Simulation summary

With DFT-PBEsol, we obtain for rhombohedral NaMgP (R-3m, no. 166) (remark: without LO-TO splitting) a highest-frequency Γ mode without LO–TO splitting of 322 cm-1.
With r2SCAN+D3(BJ), we obtain for As4Se3 (R-3m) (at 4.5 GPa) a relative volume variation of -9.127 %.